| crystal | symmetry | case | functional | result |
|---|---|---|---|---|
| Ti7WCo16Si8 | Fm-3m | - | DFT-r2SCAN | theoretical density 7.45 g cm⁻³; decomposition energy (negative if stable) 19 meV atom⁻¹; cohesive energy 5.42 eV atom⁻¹; total density of states (TDOS) at EF 0.15 per eV per atom |
| MnBi2 | P-3m1 | (0001)-oriented surface | r²SCAN+rVV10 | E_vac − EF 4.64 eV |